Computed values

| formula | space group | system | theory | remark | result |
|---|---|---|---|---|---|
| ordered Sn0.75Ge0.25SSe | Pm | - | OFR2 | doubtful: it includes the strain energy of another functional's geometry | E_f -0.4 eV/atom |
| SnAs | - | (10-10) surface slab, around 10 Å in thickness | TASK | - | vacuum work function 4.7 eV |
| Cu10ZrSr | Pmmm | Ag_Cu (site 2 of 5), 1 out of 20 | HSE12 | - | D(E) averaged from about 0.4 eV below to about 0.4 eV above EF 0.366 states/eV per atom |
| NiSO4 | Cmcm | neutral S vacancy, 48-atom cell | HSE06 hybrid DFT | not the ground state | computed widest band gap in the vicinity of the Fermi level 3.289 eV; computed energy separation between the highest filled and lowest empty states 3.289 eV; net spin magnetic moment per cell 18 Bohr magnetons; max. atomic spin moment ms 1.786 Bohr magnetons |